Computed values

SrSn₃Sb₄ in Pnma by r2SCAN+rVV10 -> ε2^inter(3 eV) 24, ε2^inter(5 eV) 6.8